In-Zn-O in the amorphous phase (In:Zn at. ratio 1:1), O atom (neighbours Zn at 1.91 Å (which has 4 O), Zn at 1.97 Å (4 O), Zn at 2.07 Å (4 O), In at 2.20 Å (5 O); 2.55 Å from the defect) at interstitial H (charge -1; as H on metal; nearest metals Zn at 1.7 Å, In at 1.8 Å, Zn at 2.5 Å, In at 2.8 Å and Zn at 3.3 Å) by LAK on r2SCAN geometries (remark: such values missed their lab check; a learned potential made the glass; usually not the lowest form at this charge) => ¹⁷O quadrupolar coupling constant C_Q -2.50 MHz, η<sub>Q</sub> 0.29
a-InGaZnO (In:Ga:Zn = 4:2:3), O atom (bonded to 1 In, 1 Ga and 1 Zn; 2.84 Å from the defect) at interstitial H (charge -1; as H on metal; nearest metals Ga at 1.6 Å, Zn at 2.0 Å, In at 2.7 Å, Zn at 3.0 Å and Zn at 3.3 Å) by r2SCAN (remark: such values missed their lab check; a learned potential made the glass; usually not the lowest form at this charge) => ¹⁷O quadrupolar coupling constant C_Q 6.49 MHz, η<sub>Q</sub> 0.30
a-InGaZnO (In:Ga:Zn = 1:4:1), O atom (bonded to 3 Ga at 1.87 to 2.03 Å), pristine structure from quench run 2 by HSE06 on r2SCAN geometries (remark: such values missed their lab check; a learned potential made the glass; the sign means little, as η is near 1) => ¹⁷O quadrupolar coupling constant C_Q -4.20 MHz
a-InGaZnO (In:Ga:Zn = 5:1:6), O atom (bonded to 3 Zn; 2.62 Å from the defect) at an O vacancy holding one H (charge +1; as H on metal; the missing O was bonded to 2 In and 2 Zn; nearest metals Zn at 2.0 Å, In at 2.2 Å, Zn at 2.2 Å, In at 2.3 Å and Ga at 3.7 Å) by r2SCAN (remark: such values missed their lab check; a learned potential made the glass) => ¹⁷O quadrupolar coupling constant C_Q -3.18 MHz, η<sub>Q</sub> 0.72
InGaZnO<sub>4</sub> (amorphous, low density, 5.24 g/cm³), O atom (bonded to 1 In and 2 Ga; 2.89 Å from the defect) at an O vacancy holding two H (charge 0; as two H on metals; the missing O was bonded to 1 In, 1 Ga and 1 Zn; nearest metals Ga at 1.7 Å, Zn at 1.8 Å, In at 2.7 Å, Zn at 2.8 Å and In at 3.5 Å) by HSE06 on r2SCAN geometries (remark: such values missed their lab check; a learned potential made the glass) => ¹⁷O quadrupolar coupling constant C_Q 5.35 MHz
amorphous In-Ga oxide (In:Ga = 1:1), O atom (bonded to 1 In and 2 Ga; to 2 In and 2 Ga without the defect; 3.95 Å from the defect) at interstitial H (charge +1; as a hydroxyl; nearest metals Ga at 2.3 Å, Ga at 2.3 Å, Ga at 2.5 Å, Ga at 2.9 Å and In at 3.2 Å) by LAK on r2SCAN geometries (remark: such values missed their lab check; a learned potential made the glass) => ¹⁷O quadrupolar coupling constant C_Q -3.37 MHz
amorphous form of In<sub>2</sub>O<sub>3</sub>, O atom (bonded to 3 In; 2.70 Å from the defect) at interstitial H (charge +1; as a hydroxyl; nearest metals In at 2.6 Å, In at 2.6 Å, In at 2.9 Å, In at 3.0 Å and In at 3.2 Å) by HSE06 on r2SCAN geometries (remark: such values missed their lab check; a learned potential made the glass) => ¹⁷O quadrupolar coupling constant C_Q 4.69 MHz
a-InGaZnO (In:Ga:Zn = 2:1:2), O atom (bonded to 3 In and 1 Zn at 2.11 to 2.22 Å), pristine structure from quench run 3 by LAK on r2SCAN geometries (remark: such values missed their lab check; a learned potential made the glass) => ¹⁷O quadrupolar coupling constant C_Q 3.10 MHz
amorphous Ga-Zn oxide (Ga:Zn = 2:1), O atom (bonded to 2 Ga and 1 Zn; 3.76 Å from the defect) at interstitial H (charge -1; as a hydroxyl; nearest metals Ga at 2.5 Å, Ga at 2.5 Å, Zn at 2.6 Å, Zn at 2.7 Å and Ga at 3.1 Å) by LAK on r2SCAN geometries (remark: such values missed their lab check; a learned potential made the glass; metals trap two of the electrons, and in HSE06 such forms are almost never as stable as charge +1; includes a lasting rearrangement of the glass) => ¹⁷O quadrupolar coupling constant C_Q -3.60 MHz
a-InGaZnO (In:Ga:Zn = 1:1:4), O atom (bonded to 2 In and 2 Zn; 2.72 Å from the defect) at an O vacancy holding two H (charge +2; as one H on metal and a hydroxyl; the missing O was bonded to 1 In and 3 Zn; nearest metals Zn at 1.9 Å, Zn at 2.0 Å, Zn at 2.4 Å, In at 2.6 Å and Ga at 3.1 Å) by LAK on r2SCAN geometries (remark: such values missed their lab check; a learned potential made the glass) => ¹⁷O quadrupolar coupling constant C_Q 2.08 MHz
a-InGaZnO (In:Ga:Zn = 4:1:1), O atom (bonded to 3 In; 3.25 Å from the defect) at an O vacancy holding one H (charge -1; as H on metal; the missing O was bonded to 1 In and 2 Ga; nearest metals Zn at 1.7 Å, In at 1.8 Å, In at 2.3 Å, In at 2.4 Å and Ga at 3.5 Å) by LAK on r2SCAN geometries (remark: such values missed their lab check; a learned potential made the glass; metals trap two of the electrons, and in HSE06 such forms are almost never as stable as charge +1) => ¹⁷O quadrupolar coupling constant C_Q 4.91 MHz
a-InGaZnO (In:Ga:Zn = 1:1:2), O atom (bonded to 1 In, 1 Ga and 2 Zn; 2.93 Å from the defect) at an O vacancy holding one H (charge +1; as H on metal; the missing O was bonded to 1 Ga and 2 Zn; nearest metals Ga at 1.8 Å, Zn at 2.0 Å, Zn at 2.5 Å, Zn at 3.5 Å and Zn at 3.7 Å) by HSE06 on r2SCAN geometries (remark: such values missed their lab check; a learned potential made the glass) => ¹⁷O quadrupolar coupling constant C_Q 2.40 MHz
a-InGaZnO (In:Ga:Zn = 1:2:1), O atom (bonded to 1 Ga and 2 Zn; to 2 Ga and 1 Zn without the defect; 3.40 Å from the defect) at interstitial H (charge +1; as a hydroxyl; nearest metals Ga at 2.4 Å, Ga at 2.4 Å, Ga at 2.7 Å, Ga at 2.8 Å and Ga at 3.2 Å) by r2SCAN (remark: such values missed their lab check; a learned potential made the glass; includes a lasting rearrangement of the glass) => ¹⁷O quadrupolar coupling constant C_Q -3.06 MHz, η<sub>Q</sub> 0.69
Ga-Zn-O in the amorphous phase (Ga:Zn at. ratio 1:1), O atom (bonded to 3 Zn at 1.84 to 1.94 Å), pristine structure from quench run 1 by r2SCAN (remark: such values missed their lab check; a learned potential made the glass) => ¹⁷O quadrupolar coupling constant C_Q 4.12 MHz, η<sub>Q</sub> 0.69
a-InGaZnO (In:Ga:Zn = 10:1:1), O atom (bonded to 2 In and 1 Ga; 2.89 Å from the defect) at an O vacancy holding two H (charge +2; as one H on metal and a hydroxyl; the missing O was bonded to 3 In; nearest metals In at 1.8 Å, In at 2.3 Å, In at 2.3 Å, In at 3.2 Å and In at 3.6 Å) by HSE06 on r2SCAN geometries (remark: such values missed their lab check; a learned potential made the glass) => ¹⁷O quadrupolar coupling constant C_Q 5.31 MHz
Ga-Zn-O in the amorphous phase (Ga:Zn at. ratio 5:1), O atom (bonded to 2 Ga and 1 Zn; 3.70 Å from the defect) at an O vacancy (charge 0; the missing O was bonded to 2 Ga and 2 Zn; nearest metals Ga at 1.5 Å, Ga at 1.7 Å, Zn at 2.5 Å, Zn at 2.6 Å and Ga at 3.3 Å) by LAK on r2SCAN geometries (remark: such values missed their lab check; a learned potential made the glass) => ¹⁷O quadrupolar coupling constant C_Q 4.16 MHz
a-InGaZnO (In:Ga:Zn = 3:1:1), O atom (bonded to 1 In and 2 Ga; 3.03 Å from the defect) at interstitial H (charge +1; as a hydroxyl; nearest metals In at 2.6 Å, In at 2.6 Å, In at 3.0 Å, Ga at 3.2 Å and In at 3.8 Å) by LAK on r2SCAN geometries (remark: such values missed their lab check; a learned potential made the glass) => ¹⁷O quadrupolar coupling constant C_Q 4.54 MHz
In-Zn-O in the amorphous phase (In:Zn at. ratio 2:1), O atom (bonded to 2 In and 2 Zn; 3.26 Å from the defect) at an O vacancy holding one H (charge -1; as H on metal; the missing O was bonded to 3 In and 1 Zn; nearest metals In at 1.8 Å, In at 2.0 Å, Zn at 2.1 Å, In at 3.2 Å and In at 3.4 Å) by HSE06 on r2SCAN geometries (remark: such values missed their lab check; a learned potential made the glass; it may ionize in a larger cell; metals trap two of the electrons, and in HSE06 such forms are almost never as stable as charge +1; includes a lasting rearrangement of the glass) => ¹⁷O quadrupolar coupling constant C_Q 1.97 MHz
amorphous form of Ga<sub>2</sub>O<sub>3</sub>, O atom (bonded to 3 Ga at 1.82 to 2.04 Å), pristine structure from quench run 1 by r2SCAN (remark: such values missed their lab check; a learned potential made the glass) => ¹⁷O quadrupolar coupling constant C_Q 4.79 MHz, η<sub>Q</sub> 0.73
amorphous In-Ga-Zn oxide (In:Ga:Zn = 3:2:1), O atom (bonded to 1 In, 1 Ga and 1 Zn; 3.71 Å from the defect) at an O vacancy (charge +2; the missing O was bonded to 2 In and 1 Zn; nearest metals In at 2.3 Å, In at 2.6 Å, Zn at 2.8 Å, Ga at 2.9 Å and Ga at 3.4 Å) by HSE06 on r2SCAN geometries (remark: such values missed their lab check; a learned potential made the glass) => ¹⁷O quadrupolar coupling constant C_Q 4.18 MHz
a-InGaZnO (In:Ga:Zn = 2:2:1), O atom (bonded to 1 In, 1 Ga and 1 Zn at 1.83 to 2.13 Å) (the lower in coupling of 2 such), pristine structure from quench run 1 by r2SCAN with semicore states (remark: such values missed their lab check; a learned potential made the glass) => ¹⁷O quadrupolar coupling constant C_Q 5.32 MHz
In-Zn-O in the amorphous phase (In:Zn at. ratio 1:2), O atom (bonded to 1 In and 3 Zn; 2.64 Å from the defect) (the lower in coupling of 2 such) at an O vacancy holding one H (charge -1; as H on metal; the missing O was bonded to 2 In and 2 Zn; nearest metals Zn at 1.9 Å, Zn at 2.0 Å, In at 2.2 Å, In at 2.4 Å and Zn at 3.3 Å) by LAK on r2SCAN geometries (remark: such values missed their lab check; a learned potential made the glass; it may ionize in a larger cell; metals trap two of the electrons, and in HSE06 such forms are almost never as stable as charge +1) => ¹⁷O quadrupolar coupling constant C_Q 2.33 MHz
amorphous In-Zn oxide (In:Zn = 1:3), O atom (bonded to 4 Zn at 1.96 to 2.00 Å), defect-free, quenched sample 4 by r2SCAN with semicore states (remark: such values missed their lab check; a learned potential made the glass) => ¹⁷O quadrupolar coupling constant C_Q -3.66 MHz
Ga-Zn-O in the amorphous phase (Ga:Zn at. ratio 1:2), O atom (bonded to 1 Ga and 3 Zn; 3.92 Å from the defect) at an O vacancy holding two H (charge +2; as one H on metal and a hydroxyl; the missing O was bonded to 1 Ga and 3 Zn; nearest metals Ga at 1.9 Å, Zn at 1.9 Å, Zn at 2.1 Å, Zn at 2.8 Å and Zn at 3.3 Å) by LAK on r2SCAN geometries (remark: such values missed their lab check; a learned potential made the glass) => ¹⁷O quadrupolar coupling constant C_Q 2.73 MHz
In-Ga-O in the amorphous phase (In:Ga at. ratio 1:5), O atom (bonded to 3 Ga; 3.06 Å from the defect) at an O vacancy holding one H (charge +1; as H on metal; the missing O was bonded to 3 Ga; nearest metals Ga at 1.9 Å, Ga at 2.1 Å, Ga at 2.3 Å, In at 3.0 Å and Ga at 3.4 Å) by HSE06 on r2SCAN geometries (remark: such values missed their lab check; a learned potential made the glass) => ¹⁷O quadrupolar coupling constant C_Q 7.58 MHz
a-InGaZnO (In:Ga:Zn = 1:3:2), O atom (bonded to 2 Ga and 1 Zn at 1.84 to 1.91 Å), pristine structure from quench run 3 by r2SCAN (remark: such values missed their lab check; a learned potential made the glass) => ¹⁷O quadrupolar coupling constant C_Q 5.67 MHz, η<sub>Q</sub> 0.36
a-InGaZnO (In:Ga:Zn = 3:1:2), O atom (bonded to 1 In, 1 Ga and 1 Zn; 3.96 Å from the defect) at interstitial H (charge +1; as a hydroxyl; nearest metals Ga at 2.7 Å, In at 2.8 Å, In at 2.8 Å, In at 2.8 Å and Zn at 2.9 Å) by LAK on r2SCAN geometries (remark: such values missed their lab check; a learned potential made the glass; includes a lasting rearrangement of the glass) => ¹⁷O quadrupolar coupling constant C_Q 2.31 MHz
a-InGaZnO (In:Ga:Zn = 1:3:6), O atom (bonded to 1 In and 2 Ga; 3.38 Å from the defect) at an O vacancy (charge +2; the missing O was bonded to 1 Ga and 3 Zn; nearest metals Zn at 2.1 Å, Zn at 2.4 Å, Ga at 2.5 Å, Ga at 2.9 Å and Zn at 3.2 Å) by LAK on r2SCAN geometries (remark: such values missed their lab check; a learned potential made the glass; the structure isn't a minimum in HSE06; includes a lasting rearrangement of the glass) => ¹⁷O quadrupolar coupling constant C_Q 4.51 MHz